* ordered ZnS0.6Se0.4 in R3m: PBEsol me* 0.14 m₀